Simulation summary

| crystal | space group | case | functional | remark | result |
|---|---|---|---|---|---|
| Ti2Rh2In | P4/mbm, No. 127 | at the lattice parameters of Ti2Co2In | DFT (PBEsol) | - | computed energy band gap 0.00 eV |
| Ag2GeSiTe4 | Fmm2 | +1% uniaxial strain along [001] | r2SCAN meta-GGA | - | volume per atom 30.8 Å3/atom |
| HfMnRhFe | F-43m, No. 216 | - | PET-OMat-S (machine-learned potential) | doubtful: the cell is unstable against strain in DFT | bulk modulus B 150 GPa |
| NaGaS2 | I-42d, No. 122 | - | r2SCAN meta-GGA | - | electron band mass 0.31 m_e |
| LuFeGe2 | Cmcm, No. 63 | -3% equibiaxial strain in (001) | DFT (PBEsol) | - | volume per atom 16.6 Å3/atom |
| Ti3Nb2C4 | C2/m, No. 12 | (010) in-plane biaxial strain of -3.6%, no out-of-plane cell relaxation | PET-OMat-S (machine-learned potential) | - | strain energy per atom 56.31 meV/atom; average in-plane normal stress (+ tensile, − compressive) -23.44 GPa |
| Nb2TaVPb4Sb4 | I4mm, No. 107 | - | r2SCAN meta-GGA | - | formation energy 0.21 eV atom⁻¹ |
| UFe2P2 | P4/nmm, No. 129 | - | DFT (PBEsol) | - | elastic constant C44 101.9 GPa; highest spin magnetic moment among all atomic sites 0.329 μ_B; VRH Poisson's ratio 0.307; longitudinal wave velocity of the polycrystalline aggregate 5.949 km s⁻¹; polycrystalline shear wave velocity 3.140 km s⁻¹; Debye temperature from elastic constants 442.8 K |
| NaHg2GaS4 | I-42m | - | DFT (PBEsol) | - | bulk modulus B 49 GPa |
| ordered MgYRh2Sn0.5Si1.5 | C2/m, No. 12 | P-1 configuration, 46% heteroatomic pairs | DFT (PBEsol) | - | density of states within about 0.4 eV of the Fermi energy 0.457 states/eV per atom; total-energy difference E − E(ordered Cm) -7.307 meV/atom |
| Mg2MnBr6 | R-3, No. 148 | - | r2SCAN+rVV10 | - | highest spin magnetic moment among all atomic sites 4.508 μ_B |
| Ga2Se2Te | I41md, No. 109 | -0.75% equibiaxial strain in (001) | SOGGA | - | computed energy band gap 1.49 eV |